rev-vdW-DF2 run on bare Ru(0001), ordered monolayer of the phosphonic acid C8H19O3P (R-PO(OH)2 → RPO3* + H2, R = octyl), 3.97 molecules per nm², 1 per cell finished: number of gauche torsions along the tails, N_g = 0 per cell, mean molecule–substrate bond count = 3 per molecule, average O–Ru bond length (molecule–surface) = 2.04 angstrom
transition-state theory on optB88-vdW//r²SCAN+rVV10 run on a-Ta2O5 with an OH site density of 4.7 sites/nm², MoO2Cl2 adsorbed on a full inhibitor layer of butylphosphonic acid (bound by BuPO3H2 + OH* → PC4H10O3* + H2O; 4.7 per nm²), less one molecule per cell,, cell footprint 1.27 nm², gas pressure set to 10 Pa (remark: not checked against measurements; one patch of a glass that a learned potential made; the reference layer relaxed to a lower form; the slab has a lower form; with estimated vibrations) finished: log10 of the equilibrium fractional coverage by the intact molecule at 400 °C, ignoring reactions = -4.5
B3LYP-D4/C-PCM with no outer waters run on aqueous [Bi(C5H7O2)(H2O)6]²⁺, square antiprismatic, singlet, ligand bound by 2 carbonyl O; ligand, in any protonation state: acetylacetonate finished: shortest bond length from Bi to the ligand's carbonyl O = 2.290 Å, longest bond length from Bi to the ligand's carbonyl O = 2.317 Å, shortest Bi–O(aqua) bond length = 2.520 angstrom, d_max(Bi–OH2) = 2.731 angstrom
binary-encounter-Bethe (BEB) theory on Hartree-Fock orbitals with an ωB97M-V threshold run on gaseous As(SiH3)3, name: tris(silyl)arsine (remark: not checked against measurements) finished: peak electron-impact total ionization cross section (TICS) = 17.0 Å², electron energy at the ionization cross section maximum = 58 eV
r²SCAN+rVV10 run on amorphous SiOCN with 11% H (modelled as Si40O40N18C10H14), one Kr atom, at one cell's bottleneck, in a ring of 9 Si, 6 N and 3 O atoms, centred 1.64 Å from the nearest atom of the undisturbed glass, closest contact Kr to H 2.42 Å (remark: the glass is a bond-switching model) finished: hopping distance for the barrier crossing = 5.3 angstrom, largest shift in position of a glass atom from before to after the hop = 0.2 angstrom, barrier height of that single hop above the higher of its two minima, at coarser numerical settings = 1.25 eV, energy barrier for that single jump from its lower-energy side at coarser settings = 1.88 eV
rev-vdW-DF2 run on (101)-oriented alpha-cristobalite SiO2 with 4.9 Q3 Si-OH surface sites per nm², band of the bend of OH bonded to Hf and Si (one mode per cell) at the reacting site after the step O-H* + HfCl4 → O-HfCl3* + HCl, supercell cross-section 1.6 nm² (remark: such values missed their lab check in r2SCAN+rVV10; the product may have lower forms) finished: vibrational frequency in the harmonic approximation = 1124 cm-1
r²SCAN+rVV10 run on polar orthorhombic (Pca21) HfO2 with Zr on 75% of the cation sites, with the dopants filling adjacent cation planes in turn, normal to the polar phase's a axis, stress-free, Zr24Hf8O64 cell, single domain, axis 1 the long one and 3 along the polarization as counted from fluorite (remark: not checked against measurements) finished: piezoelectric stress constant e33 = -1.60 C/m2, piezoelectric stress constant e31 = -1.64 C/m2, piezoelectric stress constant e32 = -1.79 C/m2, piezoelectric stress constant e15 = -0.25 C/m2, piezoelectric stress constant e24 = 0.70 C/m2
DFT (r2SCAN) run on amorphous InGaZnO_x (In/Ga/Zn molar ratio 3/1/1), In atom (bonded to 6 O; 3.40 Å from the defect) at an O vacancy holding one H (charge +1; as H on metal; the missing O was bonded to 2 In, 1 Ga and 1 Zn; nearest metals Ga at 1.9 Å, In at 2.4 Å, In at 2.5 Å, Zn at 2.6 Å and In at 3.4 Å) (remark: such values missed their lab check, which had only other elements; a learned potential made the glass) finished: ¹¹⁵In nuclear quadrupole coupling constant (C_Q) = -251 MHz, electric-field-gradient (EFG) asymmetry η = 0.65
DFT (r2SCAN) run on β-Si3N4, H interstitial defect, q = +1 (remark: such values missed their lab check) finished: initial-state chemical shift of the nitrogen 1s binding energy for one atom 1.1 Å from the centre of the defect, referenced to the perfect lattice = 2.24 eV, initial-state chemical shift of the nitrogen 1s binding energy for one atom 1.6 Å from the centre of the defect, referenced to the perfect lattice = 1.08 eV, N 1s ΔBE (initial state, defective minus perfect crystal, 3-atom average at 2.5 Å from the defect center) = 0.67 eV, N 1s ΔBE (initial state, defective minus perfect crystal, 3-atom average at 3.0 Å from the defect center) = 0.61 eV, initial-state chemical shift of the nitrogen 1s binding energy for one atom 3.3 Å from the centre of the defect, referenced to the perfect lattice = 0.49 eV
DFT (r2SCAN) run on intermetallic NiAl (space group #221), freestanding 0.2 nm (110) film, 1 ML thick (remark: not checked against measurements) finished: energy ΔE above the bulk crystalline phase (T = 0 K) = 1.338 eV atom⁻¹, excess energy normalized by the nominal surface area at 0 K = 1.85 J m-2
HSE06 ΔSCF run on amorphous HfO2 on amorphous Al2O3, O atom (bonded to 3 Hf at 2.03 to 2.24 Å; 1.8 Å from the defect's centre; 2.5 Å into the amorphous HfO2 from the interface) at an O vacancy (charge +1; spin moment 1 μB; 4.1 Å into the amorphous HfO2 from the interface) in a stack (remark: atoms' shifts narrowly missed their lab check; one small model of the interface; the mean of any spin-split line; includes a wider rearrangement of the stack) finished: O 1s core-level shift relative to the same atom in the defect-free structure = 0.36 eV
r²SCAN+rVV10 run on free-standing (110) slab of tetragonal (P42/nmc) ZrO2 with 4 cation layers, reference cell for hkl: 3.6 × 3.6 × 5.2 Å, adsorbate loading per face: 2 H2O per 26 Å² (remark: the same calculation in HSE06 missed its lab check; sensitive to the arrangement of H; the k-mesh can miss a band edge) finished: ionization energy from the bulk VBM averaged over both surfaces = 5.97 eV
DFT (r2SCAN) run on amorphous In-Zn-O with In:Zn = 1:3, O atom (bonded to 1 In and 3 Zn; 2.82 Å from the defect) at interstitial H (charge -1; as a hydroxyl; nearest metals In at 2.4 Å, Zn at 2.5 Å, Zn at 2.6 Å, Zn at 2.8 Å and Zn at 2.9 Å) (remark: such values missed their lab check; a learned potential made the glass; it may ionize in a larger cell; metals trap two of the electrons, and in HSE06 such forms are almost never as stable as charge +1; includes a lasting rearrangement of the glass) finished: ¹⁷O C_Q = 1.28 MHz, electric-field-gradient (EFG) asymmetry η = 0.56
harmonic transition-state theory on r²SCAN+rVV10//rev-vdW-DF2 run on the reaction C6H6* + O* → cyclo[CCHCHCHCHCH]* + OH* on Mo(321) (remark: the same calculation in rev-vdW-DF2 missed its lab check on barriers) finished: log₁₀(k_1/s⁻¹), forward step, per site with θ = 1 for each adsorbed reactant, T = 200 °C = -1.9, log₁₀(k_1/s⁻¹), forward step, per site with θ = 1 for each adsorbed reactant, T = 300 °C = 0.8, log₁₀(k_1/s⁻¹), forward step, per site with θ = 1 for each adsorbed reactant, T = 400 °C = 2.7, log₁₀(k_−1/s⁻¹), reverse step, per site with θ = 1 for each reacting adsorbate, T = 300 °C = 5.6
rev-vdW-DF2 run on MoF2(a) + H(a) → MoF(a) + HF(a) reaction on the Si-terminated (10-11) slab of hexagonal MoSi2 (remark: this method missed its lab check; the saddle is only one stage's, and another may be higher; DFT didn't follow the whole path) finished: energy barrier measured from the isolated adsorbed reactants = 1.29 eV
DFT (r2SCAN) run on boron in place of an tantalum atom in amorphous TaN, averaged over the different sites (remark: not checked against measurements; a learned potential made the glass; some hops don't start from their lowest state; sites were chosen for an easy hop of the host's atom) finished: E_m (hop into adjacent Ta vacancy) = 1.77 eV
r²SCAN+rVV10 run on amorphous carbon-doped silicon oxide (SiCOH) with a methyl/Si molar ratio of one third (represented by Si30C10O55H30), reaction Si-CH3 + HCl → Si-Cl + CH4 of one molecule with one Si-CH3 bond, at one 1.84 Å bond picked for a low product, with the attacked Si bonded to 3 O and 1 C, and the leaving C to 3 H and 1 Si at angles of 111°, 111° and 111° to the bond, in the product (remark: the glass is a bond-switching model) finished: Si(attacked)–Cl(molecule) distance = 2.04 angstrom
HISS run on monoclinic HfO2 (space group #14), C-H pair (C_O–H_i), O site type: 3 × Hf at mean 2.08 Å, spin polarization 0 μB at q = +1 and 1 μB at q = 0 (remark: it has rearranged away from the named sites; a lower electronic state was found; one charge is never the lowest (negative U); such values missed their lab check) finished: lattice relaxation energy in charge state +1, starting from the relaxed structure of charge state 0 = 2.52 eV
harmonic transition-state theory on r²SCAN+rVV10//rev-vdW-DF2 run on surface step H2* + Cl* → HCl* + H* on an Rh(111) slab carrying 4.0 preadsorbed Cl atoms per nm², cell cross-section 1.01 nm^2 (remark: the same calculation in rev-vdW-DF2 missed its lab check on clean surfaces' barriers; a stray imaginary mode, so a lower structure may lie near; DFT didn't follow the whole path; the slab's lower magnetic state isn't used) finished: log₁₀(k_1/s⁻¹), forward step, per site with θ = 1 for each adsorbed reactant, T = 200 °C = 5.4, log₁₀(k_1/s⁻¹), forward step, per site with θ = 1 for each adsorbed reactant, T = 300 °C = 6.9, log₁₀(k_1/s⁻¹), forward step, per site with θ = 1 for each adsorbed reactant, T = 400 °C = 8.0
DFT (r2SCAN) run on amorphous In-Ga-Zn oxide (In:Ga:Zn = 3:2:1), O atom (bonded to 2 In and 1 Ga; 1.89 Å from the defect) at interstitial H (charge +1; as a hydroxyl; nearest metals Ga at 2.4 Å, In at 2.6 Å, Zn at 2.6 Å, Ga at 2.8 Å and In at 3.1 Å) (remark: such values missed their lab check; a learned potential made the glass) finished: ¹⁷O C_Q = 4.02 MHz, electric-field-gradient (EFG) asymmetry η = 0.67
HISS run on a-HfO2/a-In3GaZn2O8 interface with a nearby oxygen vacancy, depth in a-HfO2 = 0.1 Å, relative to interface 1 (remark: one site in one model; shallow levels aren't counted; a lower structure may be missing) finished: lowest-formation-energy charge state across the whole amorphous In3GaZn2O8 band gap = 2 e
LAK + Boltzmann transport with a constant relaxation time run on Cs2AgAuCl6 (cesium silver gold chloride) (space group #225), r²SCAN geometry (remark: the same calculation in r2SCAN missed its lab check on Hall coefficients for a constant mean free path; without dispersion, so weakly bound layers or chains may lie too far apart; the mean Hall coefficient's sign depends on the scattering that is assumed) finished: ordinary Hall effect (OHE) coefficient at 295 K (weak field, negative for electrons) = 5.44 ×10⁻¹⁰ m³/C
DFT-PBEsol run on Hf0.5Zr0.5O2:Gd (Pca2₁, 6.25% cation-site substitution, 1.56% of O sites vacant for charge balance), (001) thin film under +3% biaxial strain, one quasirandom Hf15Zr15Gd2O63 supercell (remark: not checked against measurements) finished: cell length a = 5.417 angstrom, lattice parameter b = 5.204 angstrom, unit-cell dimension along the c axis = 5.002 angstrom
DFT (r2SCAN) run on fluorite-type CoSi2, Si-site As (remark: not checked against measurements) finished: isotropic elastic dipole (positive for lattice expansion) = 3.5 eV
harmonic transition-state theory on optB88-vdW//rev-vdW-DF2 run on the reaction Al(acac)Cl* → Al(acac)* + Cl* on Al/Co-terminated CoAl(110), acac: acetylacetonate (remark: the same calculation in rev-vdW-DF2 missed its lab check on barriers) finished: log₁₀(k_−1/s⁻¹), reverse step, per site with θ = 1 for each reacting adsorbate, T = 300 °C = 10.5
r²SCAN+rVV10 on rescaled PBEsol geometries run on TiN (titanium nitride) (space group #225), surface step with line direction [011] on the (100) plane, unreconstructed single-layer step, vicinal (9 -1 1) surface, terrace width 13.4 Å, second most stable edge termination in PBEsol at mid-range chemical potentials, lowest-coordinated atom Ti (CN 3), deficit of 0.5 N atoms per period relative to bulk and terraces (remark: run without spin, though a magnetic state lies lower; such dipoles came out smaller than the few measured ones) finished: step dipole per period along the edge (positive values lower the work function) = -0.289 D
DFT (r2SCAN) run on GaAs (F-43m) with C on 1.56% of the Ga sites (3.4×10²⁰ cm⁻³), periodic array of neutral dopants, at the undoped r2SCAN lattice, no spin-orbit coupling (remark: not checked against measurements; its carriers are neither clearly free nor bound) finished: dopant-induced VB edge shift (host-core reference) = -0.013 eV, Bloch character retained by the valence band edge = 98 %, proportion of the VBM wavefunction residing on C = 0.2 %
DFT (r2SCAN) run on wurtzite Al0.83Sc0.17N with Lu on 12.5% of the cation sites, stress-free, one quasi-random Al34Sc8Lu6N48 cell finished: piezoelectrically stiffened longitudinal sound velocity along the c axis = 7.88 km s⁻¹
HISS run on H_i defect in amorphous In-Ga oxide, cation ratio In:Ga = 3:1, number of atoms: 180, sample index: 7, Fermi level: CBM, reference: ½H2 (remark: a learned potential made the glass; not checked against measurements) finished: formation energy of the most favorable site in the +1 charge state = -0.95 eV, defect formation energy at the lowest-energy site (q = -1, only the hydride counted for q = -1) = 0.60 eV
r²SCAN on HSE06 geometries run on sinoite (Si2N2O), Si-site Cu, charge -2, spin 1/2, about C1 symmetry, nucleus: Si with 1 O at 1.63 Å and 3 N at 1.65 to 1.74 Å, 2.98 Å from the atom with the most spin (remark: the isotropic part lacks core polarization) finished: A_iso(²⁹Si) = 7.15 MHz, b(²⁹Si) (A∥ = a + 2b) = 0.51 MHz
DFT (r2SCAN) run on InGaZnO4 (amorphous), Zn atom (bonded to 4 O; to 5 O without the defect; 1.91 Å from the defect) at an O vacancy (charge +2; the missing O was bonded to 1 In, 1 Ga and 2 Zn; nearest metals Zn at 1.9 Å, Ga at 2.1 Å, Zn at 2.5 Å, In at 3.0 Å and Ga at 3.1 Å) (remark: not checked against measurements; a learned potential made the glass; without the cell's charged background, about 0.2 eV higher per unit of positive charge; with the core hole its sign may differ) finished: ΔE_B(Zn 1s, initial state) with respect to the pristine-film Zn average = -0.11 eV, Zn 1s binding energy shift without final-state effects, relative to the same atom in the absence of the defect = 0.05 eV
r²SCAN+rVV10 on rescaled r²SCAN geometries run on TaSi2 (tantalum silicide) (space group #180), F hopping between interstitial positions (remark: not checked against measurements) finished: classical energy barrier to three-dimensional migration (no ZPE) = 0.60 eV, 3D diffusion barrier with r2SCAN zero-point correction = 0.58 eV